DFT results

DFT (r2SCAN) gives Nd5Ga3 (I4/mcm) a states at the Fermi level of 0.99 per eV per atom.